r2SCAN meta-GGA gives Tb₃Ni₆Ga₂ (Im-3m) a ħω_p (r²SCAN) of 2.15 eV, a 300 K resistivity of 8-nm-wide square nanowires calculated with the r²SCAN functional of 160.8 uOhm cm, a Ziman resistivity ρ_e-ph at T = 77 K (r²SCAN) of 22.89 uOhm cm, a Drude relaxation time at 300 K of 8.11 fs, a temperature coefficient of the phonon-limited resistivity at 300 K in r2SCAN of 0.354 % per K and a r2SCAN electrical resistivity anisotropy ratio (max/min) of 1.00.